According to PBEsol ΔSCF on r²SCAN+rVV10 geometries, a surface Al atom (bonded to 6 Ni and 2 Al, and to O of the adsorbate; 0.4 Å above the adsorbate-free surface's top heavy atom) beside intact adsorbed SiMe3(OMe) on clean (110)-oriented NiAl surface (1.08 nm⁻² coverage) (remark: its lab check passed, but had no case like this) has a core-level Al 2p3/2 binding-energy shift (relative to the substrate's own line) of 0.45 eV.

According to HSE06 ΔSCF on r²SCAN+rVV10 geometries, a surface Al atom (bonded to 5 O, and to O of the adsorbate; 0.9 Å below the adsorbate-free surface's top heavy atom) beside the adsorbed product of the step OH* + MeSO3H → O3SMe* + H2O on hydroxylated α-Al2O3 (0001) facet with bridge-bonded OH at a surface concentration of 15.3/nm² (0.73 nm⁻² coverage) (remark: its lab check passed, but had no case like this; the product may have lower forms) has a core-level Al 2p3/2 binding-energy shift (relative to the substrate's own line) of 0.31 eV.

At the PBEsol ΔSCF on r²SCAN+rVV10 geometries level, an Al atom (bonded to 3 C, and to O of the surface) of intact adsorbed AlEt3 on Ru(0001), with a quarter layer of O in hcp hollows (2×2) (coverage 0.99 per nm²) (remark: not checked against measurements) shows a core-level Al 2p3/2 binding-energy shift (relative to Al bonded to 3 C in gaseous AlEt3, after adding the adsorbate-free surface's work function) of -1.81 eV.

At the HSE06 ΔSCF on r²SCAN+rVV10 geometries level, an Al atom (in C2H6Al; bonded to 2 C, and to 2 O of the surface) of reacted AlHMe2 (split into C2H6Al (on O) and H (on Si)) on amorphous SiO2 with 4.1 OH groups/nm² (0.69 nm⁻² coverage) (remark: not checked against measurements; one small patch, and a learned potential made the glass; the surface is metastable, as it has a lower form; other products may be lower) shows a core-level Al 2p3/2 binding-energy shift (relative to Al bonded to H and 2 C in gaseous AlHMe2) of -0.63 eV.